Simulation summary

crystal & symmetry & method & result \\
\hline
Ho2Ni3B6 & No. 65 & DFT-r2SCAN & unscreened intraband plasma energy 3.33 eV; unscreened plasma energy (minimum over polarisation directions) 2.78 eV; lowest plasmon energy ħω_pl 18.71 eV; quasi-static Q_LSPR (−ε1/ε2) at 633 nm 0.28; solar absorptance of an opaque sample 43 %; VLT (10 nm film) 29 % \\
V5CrGa2 & No. 115 & DFT-r2SCAN & μ0M 0.037 T; degree of spin polarisation at the Fermi energy -20 % \\
Lu2CoGe2 & No. 12 & DFT-r2SCAN & net spin moment 0.00 μB/atom \\
ScCoB2 & Pnma & DFT-r2SCAN & average Bader charge of Sc 1.59 e; average Bader charge of Co -0.19 e; average Bader charge of B -0.70 e \\
PdCu5Zn4 & C2/m & DFT-r2SCAN & elastic tensor component C11 218 GPa; elastic tensor component C12 129 GPa; elastic tensor component C13 84.4 GPa; elastic tensor component C22 169 GPa; elastic tensor component C23 128 GPa; elastic tensor component C33 211 GPa \\
C15H10ClNO2 & No. 2 & r²SCAN+rVV10 & formation enthalpy -0.12 eV per atom \\
MnP4O11 & No. 14 & r²SCAN+U & principal component of the electric field gradient at the manganese site -0.68 ×10²¹ V/m²; asymmetry parameter of the electric field gradient at Mn 0.95; Mn NQCC (absolute value) 5.45 MHz; highest NQR transition frequency for Mn 1.45 MHz \\
C10H8N2O3S & No. 2 & r²SCAN+rVV10 & shortest H–N distance 1.04 Å; shortest C–H distance 1.08 Å; shortest C–N distance 1.33 Å; shortest C–C bond length 1.38 Å; shortest O–S distance 1.45 Å \\
CsErS2 & No. 166 & r²SCAN+rVV10 shifted to the HSE06 gap & long-wavelength refractive index 2.17; electronic part of the relative permittivity (εel) 4.72; n(589 nm) 2.27; Δn (long-wavelength limit) 0.048; birefringence Δn at 589 nm 0.060; V-number 16 \\
ordered LiMg0.5Hg0.5F4 & No. 65 & DFT-r2SCAN & formation enthalpy -2.39 eV per atom \\
Sr2Ag16In & No. 160 & DFT-r2SCAN & formation enthalpy -0.12 eV per atom \\
Cs2Ce2VSe6 & No. 12 & r²SCAN+rVV10 & Ce magnetic moment 0.37 μB; V magnetic moment 2.21 μB \\
NaB3H8 (sodium octahydrotriborate) & No. 31 & r²SCAN+rVV10 & Pugh's ductility index (B/G) 1.86; longitudinal sound velocity 5.46 km/s; transverse elastic wave velocity vt 3.05 km/s; Debye velocity 3.40 km/s; Debye temperature (ΘD) 505 K; minimum phonon thermal conductivity 1.6 W m-1 K-1 \\
Ca2NiZn2 & No. 12 & DFT-r2SCAN & unscreened intraband plasma energy 3.67 eV; unscreened plasma energy (minimum over polarisation directions) 2.86 eV; lowest plasmon energy ħω_pl 11.22 eV; quasi-static Q_LSPR (−ε1/ε2) at 633 nm 0.60; solar absorptance of an opaque sample 33 %; VLT (10 nm film) 32 % \\
Mg2Rh & No. 63 & DFT-r2SCAN & imaginary part of the dielectric constant due to interband transitions at 3 eV 10; imaginary part of the dielectric constant due to interband transitions at 5 eV 4.3 \\
C7H5BrO2 & No. 15 & DFT-HSE06 & calculated Eg (direct) 4.13 eV; calculated SOC-corrected band gap 4.12 eV \\
BaHfRuO6 & No. 149 & DFT-r2SCAN & net spin moment 0.22 μB/atom \\
Na3LaU2Te6 & No. 12 & r²SCAN+rVV10 shifted to the HSE06 gap & index of refraction at 37° to the a-axis for a wavelength of 589 nm 2.51; index of refraction at 39° to the b-axis for a wavelength of 589 nm 2.57; n (λ = 589 nm, E at 35° to c) 2.59 \\
NaHoP2O7 & No. 14 & DFT-r2SCAN & energy offset between the first and second valence bands 0.00 eV \\
Pd3Cu2Zn & P-3m1 & DFT-r2SCAN & modulus of elasticity in shear 59.3 GPa; elastic modulus (E) 159 GPa; Poisson ratio (ν) 0.34; crystal density 10.6 g/cm³; bulk modulus 170 GPa; AU 2.3 \\
LaIrAl4 & Pmma & DFT-r2SCAN & electron occupation of the 5d subshell per lanthanum atom 2.3; DOS-weighted average of E − EF over occupied La 5d states -2.80 eV; electron occupation of the 4f subshell per lanthanum atom 0.2; DOS-weighted average of E − EF over occupied La 4f states -1.83 eV; electron occupation of the 5d subshell per iridium atom 8.1; DOS-weighted average of E − EF over occupied Ir 5d states -3.99 eV \\
Zr3IrS & No. 63 & DFT-r2SCAN & real part of the relative permittivity at 633 nm -1.9; ε″(633 nm) 22 \\
Ag13Au3 & Amm2 & DFT-r2SCAN & Fermi-level DOS including spin-orbit effects 0.24 per eV per atom \\
Ti3NbN4 & Pm-3m & DFT-r2SCAN & volume-normalised absorption cross-section of a small spherical particle in water over 400–700 nm 49 μm²/μm³; volume-normalised absorption cross-section of a small spherical particle in water over 700–1350 nm 1.1 μm²/μm³ \\